Relaxed structures from a DFT study of the aqueous equilibrium [Y(C6H4O2)(H2O)6]⁺ + C6H4O2²⁻ ⇌ [Y(C6H4O2)2(H2O)4]⁻ + 2 H2O; ligand, in any protonation state: catecholate

They can include metastable forms and fragments. Learned potentials proposed many of the starting structures.

A dissolved species (12 C, 16 H, 8 O and 1 Y atoms, charge -1, singlet), relaxed in B3LYP-D4 in a continuum of water:
37
pbc="F F F"
Y 0.247 -0.763 1.002
O 2.261 -0.572 -0.156
C 2.172 -0.638 -1.49
C 3.255 -0.404 -2.35
C 3.108 -0.493 -3.745
C 1.866 -0.821 -4.295
C 0.768 -1.06 -3.449
C 0.895 -0.974 -2.055
O -0.119 -1.191 -1.208
H 4.225 -0.149 -1.91
H 3.967 -0.304 -4.395
H 1.741 -0.891 -5.379
H -0.21 -1.318 -3.869
O -1.935 -0.112 1.369
C -2.217 1.177 1.154
C -3.499 1.729 1.297
C -3.73 3.095 1.055
C -2.673 3.922 0.668
C -1.38 3.387 0.521
C -1.129 2.026 0.757
O 0.076 1.462 0.636
H -4.32 1.072 1.601
H -4.738 3.504 1.171
H -2.844 4.985 0.478
H -0.545 4.028 0.219
O -1.055 -2.901 0.582
O 1.872 -2.712 1.376
O 1.86 0.017 2.701
O -0.599 -1.45 3.272
H -2 -2.822 0.783
H -0.974 -2.698 -0.374
H 1.597 -3.523 0.922
H 2.403 -2.208 0.714
H 1.465 0.308 3.538
H 2.415 0.757 2.409
H -1.469 -1.07 3.027
H -0.758 -2.395 3.423

A dissolved species (12 C, 16 H, 8 O and 1 Y atoms, charge -1, singlet), relaxed in B3LYP-D4 in a continuum of water:
37
pbc="F F F"
Y -0.679 -1.783 -0.58
O 0.648 -1.03 -2.273
C 1.805 -0.452 -1.938
C 2.66 0.171 -2.861
C 3.859 0.774 -2.443
C 4.217 0.759 -1.093
C 3.375 0.135 -0.154
C 2.179 -0.472 -0.556
O 1.336 -1.08 0.297
H 2.371 0.182 -3.917
H 4.508 1.255 -3.18
H 5.147 1.228 -0.761
H 3.644 0.113 0.907
O 0.367 0.244 2.278
C -0.485 1.289 2.012
C -0.493 2.376 2.888
C -1.368 3.455 2.702
C -2.244 3.438 1.613
C -2.246 2.351 0.732
C -1.383 1.245 0.901
O -1.413 0.217 0.07
H 0.207 2.365 3.729
H -1.356 4.296 3.399
H -2.932 4.271 1.445
H -2.936 2.329 -0.117
O -1.941 -1.622 -2.69
O -0.798 -2.267 1.873
O -0.308 -3.932 -0.817
O -3.039 -2.451 -0.047
H -3.67 -1.714 -0.077
H -1.718 -2.404 2.148
H -1.236 -1.45 -3.339
H -0.482 -4.699 -0.258
H -0.516 -1.429 2.302
H -3.425 -3.136 -0.616
H -2.421 -2.398 -3.018
H 0.764 -0.176 1.441

A dissolved species (12 C, 14 H, 7 O and 1 Y atoms, charge -1, singlet), relaxed in B3LYP-D4 in a continuum of water:
34
pbc="F F F"
Y -1.278 -0.201 0.075
O 0.35 -1.612 0.667
C 1.085 -2.174 -0.302
C 2.178 -3.016 -0.05
C 2.919 -3.578 -1.106
C 2.566 -3.299 -2.428
C 1.473 -2.458 -2.7
C 0.722 -1.887 -1.662
O -0.333 -1.087 -1.863
H 2.446 -3.228 0.99
H 3.768 -4.23 -0.885
H 3.137 -3.731 -3.255
H 1.188 -2.235 -3.734
O -0.119 1.652 -0.482
C 0.215 2.486 0.509
C 0.984 3.645 0.327
C 1.307 4.477 1.415
C 0.857 4.154 2.697
C 0.081 2.997 2.898
C -0.25 2.156 1.827
O -0.987 1.047 1.95
H 1.334 3.889 -0.681
H 1.91 5.374 1.25
H 1.104 4.796 3.547
H -0.277 2.736 3.9
O -2.591 -2.144 -0.963
O -2.981 -0.933 1.657
O -3.026 0.892 -1.232
H -3.451 -1.972 -1.377
H -1.92 -2.056 -1.678
H -3.252 -1.864 1.679
H -2.837 -0.673 2.58
H -3.545 0.373 -1.866
H -2.775 1.703 -1.702

A dissolved species (12 C, 18 H, 9 O and 1 Y atoms, charge -1, singlet), relaxed in B3LYP-D4 in a continuum of water:
40
pbc="F F F"
Y 0.34 1.053 -0.223
O -0.48 -0.88 -1.012
C -1.47 -1.547 -1.612
C -1.431 -2.951 -1.697
C -2.441 -3.69 -2.331
C -3.526 -3.02 -2.901
C -3.587 -1.621 -2.828
C -2.589 -0.855 -2.197
O -2.683 0.482 -2.139
H -0.574 -3.463 -1.248
H -2.372 -4.78 -2.376
H -4.324 -3.575 -3.401
H -4.433 -1.084 -3.27
O -0.037 0.286 1.88
C 1.017 0.167 2.691
C 0.93 -0.234 4.033
C 2.082 -0.339 4.834
C 3.335 -0.041 4.296
C 3.444 0.363 2.952
C 2.307 0.472 2.14
O 2.341 0.848 0.856
H -0.057 -0.465 4.447
H 1.989 -0.653 5.878
H 4.235 -0.12 4.913
H 4.422 0.598 2.52
O -2.062 1.428 0.157
O 1.809 -0.126 -1.989
O 2.079 2.704 -1.055
O -0.564 1.912 -2.34
O 0.062 3.245 0.852
H -2.442 1.02 -0.701
H -2.367 0.868 0.886
H 1.101 -0.805 -1.892
H 2.605 -0.518 -1.599
H 2.73 2.341 -0.422
H 2.427 2.485 -1.933
H -1.397 1.321 -2.411
H -0.013 1.703 -3.108
H 0.466 3.994 0.386
H -0.873 3.479 0.965

A dissolved species with 12 outer waters (12 C, 38 H, 19 O and 1 Y atoms, charge -1, singlet), relaxed in B3LYP-D4 in a continuum of water:
70
pbc="F F F"
Y -0.246 0.302 0.26
O 1.254 -1.38 0.588
C 1.972 -1.791 -0.474
C 3.073 -2.648 -0.37
C 3.8 -3.022 -1.514
C 3.425 -2.537 -2.768
C 2.319 -1.677 -2.889
C 1.581 -1.298 -1.758
O 0.524 -0.479 -1.802
H 3.361 -3.016 0.619
H 4.659 -3.691 -1.414
H 3.989 -2.822 -3.661
H 2.016 -1.294 -3.868
O 0.999 2.117 -0.427
C 1.356 3.018 0.511
C 1.989 4.229 0.21
C 2.339 5.124 1.235
C 2.055 4.806 2.566
C 1.421 3.593 2.88
C 1.065 2.695 1.867
O 0.469 1.511 2.096
H 2.208 4.464 -0.836
H 2.832 6.067 0.986
H 2.326 5.499 3.367
H 1.197 3.332 3.919
O -1.764 -1.398 -0.865
O -1.82 -0.368 1.92
O -2.045 1.673 -0.571
H -2.529 -0.892 -1.246
H -1.082 -1.409 -1.571
H -2.053 -1.329 2.037
H -1.616 -0.033 2.823
H -2.786 1.181 -0.992
H -1.707 2.305 -1.248
O 2.557 -0.237 2.672
H 1.905 0.498 2.619
H 2.246 -0.787 1.911
O -2.916 0.074 -4.404
H -1.965 0.328 -4.243
H -2.876 -0.791 -4.839
O -2.282 -2.995 2.327
H -1.309 -3.184 2.329
H -2.623 -3.349 1.478
O -5.454 -2.123 -1.214
H -6.083 -1.983 -0.49
H -4.752 -2.704 -0.836
O -0.52 3.136 -2.318
H 0.163 2.84 -1.643
H -0.422 4.095 -2.409
O -3.855 0.032 -1.846
H -3.63 -0.005 -2.81
H -4.526 -0.669 -1.666
O -0.754 0.659 4.232
H -0.227 1.132 3.516
H -1.138 1.345 4.796
O 0.438 -3.206 2.426
H 0.749 -2.585 1.716
H 0.601 -2.7 3.254
O 3.236 1.469 -1.84
H 3.132 0.537 -2.088
H 2.402 1.682 -1.348
O -0.364 0.845 -3.923
H -0.433 1.741 -3.53
H 0.016 0.298 -3.176
O 1.024 -1.501 4.605
H 0.323 -0.815 4.639
H 1.692 -1.088 4.006
O -3.27 -3.56 -0.243
H -3.047 -4.378 -0.714
H -2.619 -2.881 -0.554

A dissolved species with 12 outer waters (12 C, 40 H, 20 O and 1 Y atoms, charge -1, singlet), relaxed in B3LYP-D4 in a continuum of water:
73
pbc="F F F"
Y -0.031 -0.546 0.349
O 1.944 0.157 -0.694
C 1.944 0.167 -2.036
C 2.96 0.754 -2.805
C 2.897 0.734 -4.209
C 1.818 0.123 -4.851
C 0.793 -0.469 -4.094
C 0.839 -0.451 -2.695
O -0.11 -0.998 -1.916
H 3.803 1.226 -2.293
H 3.697 1.197 -4.793
H 1.765 0.103 -5.943
H -0.056 -0.949 -4.588
O -2.254 0.072 -0.002
C -2.6 1.337 0.26
C -3.923 1.799 0.265
C -4.212 3.141 0.564
C -3.175 4.029 0.861
C -1.843 3.58 0.86
C -1.541 2.243 0.567
O -0.288 1.752 0.539
H -4.728 1.094 0.034
H -5.25 3.485 0.564
H -3.393 5.075 1.093
H -1.026 4.268 1.09
O -1.366 -2.708 0.288
O 1.388 -2.581 0.654
O 1.473 -0.221 2.231
O -1.365 -0.647 2.517
H -2.3 -2.574 0.003
H -0.946 -3.26 -0.413
H 1.236 -3.224 -0.061
H 2.343 -2.331 0.582
H 1.373 0.475 2.926
H 2.415 -0.23 2.004
H -2.232 -0.632 2.073
H -1.276 -1.565 2.877
O 1.178 1.707 4.138
H 1.616 1.576 4.992
H 0.201 1.684 4.313
O -2.413 -1.724 -3.138
H -3.046 -1.792 -2.393
H -1.567 -1.42 -2.707
O 4.887 0.275 2.081
H 4.521 0.304 2.977
H 4.399 0.981 1.574
O -1.693 -4.28 -3.75
H -2.407 -4.873 -3.471
H -2.034 -3.363 -3.567
O -1.506 1.51 4.215
H -1.928 1.256 5.05
H -1.515 0.694 3.659
O 3.528 1.999 0.506
H 2.959 1.342 0.021
H 2.873 2.529 1.024
O 1.501 3.278 1.844
H 0.819 2.744 1.347
H 1.489 2.877 2.737
O 0.681 3.065 -1.686
H 0.389 2.549 -0.895
H 1.289 2.464 -2.147
O 3.851 -1.53 0.18
H 3.23 -0.85 -0.196
H 4.292 -1.053 0.916
O 0.18 -3.686 -1.76
H 0.133 -2.708 -1.927
H -0.408 -4.07 -2.449
O -1.127 -3.338 2.949
H -1.178 -3.295 1.964
H -0.207 -3.575 3.141
O -3.783 -1.851 -0.685
H -3.32 -0.993 -0.392
H -4.659 -1.856 -0.273

A dissolved species with 12 outer waters (12 C, 42 H, 21 O and 1 Y atoms, charge -1, singlet), relaxed in B3LYP-D4 in a continuum of water:
76
pbc="F F F"
Y 0.753 0.083 -0.352
O -0.462 -1.771 -1.002
C -1.693 -2.191 -1.331
C -2.173 -3.436 -0.875
C -3.443 -3.921 -1.217
C -4.275 -3.157 -2.036
C -3.829 -1.91 -2.492
C -2.563 -1.397 -2.157
O -2.199 -0.17 -2.567
H -1.518 -4.036 -0.24
H -3.77 -4.895 -0.841
H -5.268 -3.519 -2.318
H -4.473 -1.294 -3.126
O -0.053 -0.418 1.767
C 0.839 -0.801 2.691
C 0.503 -1.073 4.024
C 1.492 -1.447 4.949
C 2.825 -1.55 4.545
C 3.176 -1.287 3.21
C 2.199 -0.917 2.276
O 2.474 -0.663 0.984
H -0.543 -0.983 4.33
H 1.212 -1.653 5.985
H 3.599 -1.838 5.262
H 4.215 -1.37 2.879
O -1.549 0.889 -0.297
O 1.959 -1.516 -1.937
O 2.628 1.408 -1.309
O 0.128 0.902 -2.591
O 0.947 2.194 0.838
H -1.896 0.533 -1.178
H -2.055 0.392 0.382
H 1.112 -2.012 -1.96
H 2.587 -2.088 -1.428
H 3.444 1.314 -0.753
H 2.858 1.126 -2.218
H -0.725 0.385 -2.768
H 0.784 0.688 -3.282
H 1.061 2.992 0.265
H 0.194 2.349 1.462
O 3.445 -2.91 -0.12
H 3.279 -2.048 0.344
H 2.628 -3.402 0.122
O 4.558 0.92 0.544
H 4.348 1.592 1.222
H 3.876 0.219 0.745
O 2.555 0.255 -3.855
H 2.472 -0.585 -3.345
H 3.058 0.052 -4.657
O -2.628 -0.963 1.57
H -1.651 -0.897 1.759
H -2.705 -1.698 0.939
O 1.621 4.025 -1.066
H 2.118 3.214 -1.307
H 0.822 3.988 -1.645
O -2.774 3.247 -0.821
H -2.235 2.467 -0.541
H -3.367 2.843 -1.499
O 3.093 2.288 2.65
H 3.053 1.433 3.109
H 2.337 2.252 2.021
O -4.088 1.704 -2.728
H -3.406 0.969 -2.734
H -4.093 2.052 -3.632
O 0.84 -3.638 0.608
H 0.36 -2.969 0.054
H 0.809 -3.276 1.507
O -0.605 3.595 -2.641
H -1.375 3.619 -2.034
H -0.372 2.638 -2.688
O -3.541 2.89 1.846
H -3.768 3.715 2.3
H -3.408 3.144 0.903
O -1.003 2.009 2.69
H -1.907 2.247 2.386
H -0.848 1.074 2.418

A dissolved species with 12 outer waters (12 C, 42 H, 21 O and 1 Y atoms, charge -1, singlet), relaxed in B3LYP-D4 in a continuum of water:
76
pbc="F F F"
Y 0.514 0.185 0.23
O 0.629 -2.11 0.577
C 1.127 -2.875 -0.41
C 1.137 -4.276 -0.359
C 1.645 -5.029 -1.43
C 2.147 -4.383 -2.562
C 2.148 -2.98 -2.625
C 1.648 -2.214 -1.562
O 1.631 -0.873 -1.57
H 0.735 -4.771 0.529
H 1.643 -6.121 -1.373
H 2.54 -4.963 -3.401
H 2.536 -2.461 -3.506
O -1.144 1.926 0.373
C -2.301 1.684 -0.267
C -3.449 2.473 -0.112
C -4.631 2.16 -0.805
C -4.668 1.054 -1.658
C -3.525 0.255 -1.824
C -2.339 0.554 -1.138
O -1.211 -0.163 -1.26
H -3.407 3.337 0.557
H -5.518 2.785 -0.673
H -5.584 0.806 -2.2
H -3.543 -0.608 -2.495
O 1.542 1.943 -1.103
O -1.25 -0.389 1.932
O 0.405 0.505 -3.424
O 1.13 1.542 2.162
O 2.942 -0.002 0.927
H 1.144 2.827 -0.897
H 1.29 1.754 -2.028
H -1.48 -1.359 1.956
H -2.057 0.058 1.631
H -0.384 0.443 -2.841
H 1.016 -0.084 -2.897
H 0.415 2.145 2.46
H 1.906 2.137 1.992
H 2.995 -0.791 1.51
H 3.532 -0.167 0.161
O 1.495 -0.048 4.364
H 2.225 0.282 4.91
H 1.458 0.559 3.584
O 0.095 4.131 -0.415
H -0.469 3.371 -0.093
H 0.375 4.58 0.409
O 4.187 -0.194 -1.588
H 3.214 -0.391 -1.715
H 4.289 0.736 -1.839
O 0.746 4.986 2.224
H 0.055 4.376 2.578
H 0.61 5.838 2.664
O -1.15 3.067 2.771
H -1.306 2.638 1.879
H -1.314 2.375 3.448
O -0.226 -1.185 -5.508
H 0.001 -0.549 -4.785
H 0.07 -0.75 -6.32
O 3.002 3.461 1.783
H 2.299 4.134 1.933
H 3.222 3.533 0.841
O -1.553 -3.039 1.756
H -0.69 -2.846 1.293
H -2.207 -3.132 1.025
O -3.315 -3.173 -0.404
H -2.678 -3.001 -1.146
H -3.868 -2.376 -0.379
O -1.533 -2.538 -2.374
H -1.375 -1.624 -1.988
H -0.688 -2.999 -2.251
O 2.386 -2.148 2.647
H 2.049 -1.514 3.316
H 1.667 -2.207 1.966
O -1.284 0.784 4.47
H -1.336 0.287 3.623
H -0.361 0.618 4.744
